Formula  Space group  System  Functional  Remark  Work function [eV]  experiment
Pt$_2$GeSi  P2$_1$/m  (010)-oriented surface, d$_{slab}$ = 5.5 Å  PBE  -  4.74  -
Ta$_3$Br$_8$  -  sheet  LDA  -  4.09  -
NbTiB$_2$  Pmn2$_1$  (100)-oriented surface, d$_{slab}$ = 9.3 Å  PBE  -  3.86  -
rock-salt scandium nitride  Fm$\bar{3}$m  (001)-oriented surface, d$_{slab}$ = 20.1 Å  PBE  -  3.58  -
molybdenum monocarbide  P6$_3$/mmc  (10$\bar{1}$0)-oriented surface, d$_{slab}$ = 5.0 Å  PBEsol  -  4.62  MoC (phase not stated): work function = 3.8 eV
hafnium  -  (10-10) film, approx. thickness 11 Å, Ti instead of the outermost Hf  PBEsol  -  4.19  -
ε-SnCu$_3$  Pmmn  (100)-oriented surface, d$_{slab}$ = 8.5 Å  r²SCAN  -  4.67  -
CoAuGeSi  Pmn21  (100) surface, 5.4 Å film  RPBE  -  4.23  -
ruthenium diboride  Pmmn  (100)-oriented surface, d$_{slab}$ = 7.1 Å  r²SCAN  -  4.88  -
Al$_2$YSi$_2$  P$\bar{3}$m1  (11$\bar{2}$0)-oriented surface, d$_{slab}$ = 4.2 Å  r²SCAN+SOC  -  3.97  -
SnZnSe2  R3m  sheet, 3 layers  PBEsol+D3  doubtful  3.98  -
gallium antimonide  -  (100) film, approx. thickness 11 Å, Bi instead of the outermost Sb  LDA  -  4.22  -
ScAgGe  P-62m  (10-10) surface, 15.7 Å film  rev-vdW-DF2  -  4.43  -
CoIrGeSi  P2$_1$  (001)-oriented surface, d$_{slab}$ = 14.1 Å  PBEsol  -  4.80  -
Ti2GeSi3  C2  (100) surface, 8.4 Å film  LDA  -  4.45  -
W3Mo  Immm  (010) surface, 6.8 Å film  PBE  -  4.78  -
SnNiAu  -  (001) film, approx. thickness 12 Å, Pb instead of the outermost Sn  PBEsol  -  4.14  -
B1 indium nitride  -  (001)-oriented surface, d$_{slab}$ = 7.0 Å  revPBE+D3(BJ)  -  4.10  -
MoWSi$_4$  Cmmm  (010)-oriented surface, d$_{slab}$ = 15.6 Å  r²SCAN+rVV10  -  4.65  -
GaAl$_3$As$_3$Bi  R3m  (11$\bar{2}$0)-oriented surface, d$_{slab}$ = 6.2 Å  PBEsol  -  4.91  -
beta-MnNi  -  (110)-oriented surface, d$_{slab}$ = 12.2 Å  revPBE  -  4.27  -
titanium aluminide  P$\bar{6}$m2  (11$\bar{2}$0)-oriented surface, d$_{slab}$ = 10.1 Å  PBEsol  -  3.13  -
niobium diselenide  -  sheet  PBE  -  5.50  -
HfSTe  -  sheet  LDA  -  5.01  -
Co3Ge2  P-6m2  (11-20) surface, 5.8 Å film  PBE  -  4.62  -
CuAl  P$\bar{6}$m2  (11$\bar{2}$0)-oriented surface, d$_{slab}$ = 5.6 Å  PBEsol  -  4.12  -
Cu  -  (0001) film, about 15 Å thick, with Au for the outermost Cu  PBE  -  4.98  -
Al$_2$SeS  -  Al$_\text{Se}$[0] center in a sheet, supercell size: 36 atoms  rSCAN  -  4.73  -
rutile VO2  P42/mnm  (100) surface, 4.6 Å film  r²SCAN  doubtful  5.49  VO2 (P21/c): work function = 4.81 eV
NiTiSi$_4$  R$\bar{3}$m  (11$\bar{2}$0)-oriented surface, d$_{slab}$ = 3.6 Å  PBEsol  -  4.35  -
CuCoV  Imm2  (010)-oriented surface, d$_{slab}$ = 7.0 Å  PBEsol  -  4.59  -
ZnFe$_2$LiAs$_2$  Pmma  (110)-oriented surface, d$_{slab}$ = 5.8 Å  PBE  doubtful  4.49  -